Within r2SCAN+rVV10, rhombohedral K<sub>8</sub>H<sub>3</sub>O (space group R-3m) is found to have an energy cost of exfoliation per unit area (ΔE<sub>exf</sub>) of 31.7 meV Å⁻². trigonal titanium disulfide (TiS<sub>2</sub>) (space group P-3m1) was studied in r2SCAN, where its net spin moment equals 0.00 Bohr magnetons per atom. Within LDA, tetragonal Cu<sub>2</sub>ScSi<sub>2</sub> (space group I4/mmm) is found to have an atomic volume of 13.8 Å³ per atom. monoclinic Sn<sub>2</sub>InCd<sub>4</sub>Li<sub>8</sub>SbTe<sub>16</sub> (space group Pm) was studied in r2SCAN+rVV10, where its atomic volume equals 32.6 Å³ per atom. orthorhombic Ta<sub>3</sub>P<sub>4</sub> (space group Imm2) was studied in r2SCAN, where its mass per unit volume equals 9.77 g/cc, its signed distance to the hull of all other phases (positive above) equals 294 meV per atom, its cohesive energy equals 5.94 eV per atom and its N(E<sub>F</sub>) equals 0.47 per eV per atom. the orthorhombic CuPt<sub>2</sub>Si(2 0 1) surface (space group Pnma) was studied in r2SCAN, where its specific surface energy equals 1.29 J/m^2. Within r2SCAN, rhombohedral rubidium niobate (RbNbO<sub>3</sub>) (space group R3m) is found to have a mass per unit volume of 5.48 g/cc and a cohesive energy of 5.82 eV per atom. SrMgSbCl (space group R-3m) was studied in HSE06, where its computed E<sub>g</sub>^dir equals 2.44 eV. Within r2SCAN, the (21-1) surface of Zn8Ga4TaSb3N16 (space group P1) (remark: may be polar) is found to have a specific surface energy of 1.41 J/m^2. Within HSE06, trigonal Nd<sub>3</sub>La<sub>5</sub>O<sub>12</sub> (space group P3m1) is found to have an atomic volume of 16.0 Å³ per atom. Within r2SCAN+U, YBi2SbO6 (space group P2/c) is found to have a bulk modulus of 70 GPa. tetragonal Al<sub>4</sub>Co<sub>7</sub>Te<sub>2</sub> (space group P4mm) was studied in r2SCAN (remark: the magnetic order is undecided), where its highest magnetic moment on any atom equals 2.03 Bohr magnetons, its J<sub>s</sub> equals 0.28 T and its magnitude of the spin polarisation P at the Fermi energy equals 34 %.